Computed values

Hf₉Mo₄Si in No. 194, (10-11) surface plane / DFT-r2SCAN / WF: 3.86 eV